Simulation summary

## amorphous InGaZnO4, O atom (bonded to 1 In and 2 Ga; to 1 In, 2 Ga and 1 Zn without the defect; 3.18 Å from the defect) at an O vacancy (charge +2; the missing O was bonded to 2 In, 1 Ga and 1 Zn; nearest metals Ga at 2.1 Å, In at 2.4 Å, Zn at 2.6 Å, In at 2.8 Å and Zn at 3.2 Å)
r2SCAN results
remark: such values missed their lab check; a learned potential made the glass; includes a lasting rearrangement of the glass
oxygen-17 quadrupolar coupling C_Q: 3.97 MHz
asymmetry parameter η of the electric field gradient tensor: 0.79